crystal & symmetry & system & functional & remark & work function [eV] \\
\hline
GaPt$_{2}$Sc$_{2}$ & - & film, in (100) orientation,, about 8 Å thick (on the ordered crystal's own axes) & HSE12s+SOC & - & 4.3 \\
tetragonal Mo$_{5}$W$_{4}$Ta & P4/mmm & (110) surface plane, 8.9 Å film & r2SCAN & - & 4.7 \\
IrNi2 & I4/mmm & (001) surface, 5.1 Å film & HSE12 & - & 4.9 \\
tetragonal SnNi$_{2}$Y$_{2}$ & P4/mbm & (100) surface plane, 7.3 Å film & r2SCAN & - & 3.1 \\
IrSr$_{2}$ & - & film, in (110) orientation,, about 8 Å thick, with Co for the outermost Ir & r2SCAN & doubtful: the cell isn't fully relaxed & 2.7 \\
CaAg2Ga2 & P4/nmm & (100) surface, 6.4 Å film & PBEsol & - & 3.7 \\
tetragonal Al$_{2}$Cu$_{4}$Ag & I4/mmm & (100) surface plane, 7.5 Å film & HSE06 & - & 4.0 \\
tetragonal WTi$_{2}$ & I4/mmm & (110) surface plane, 13.5 Å film & optB88-vdW & - & 4.7 \\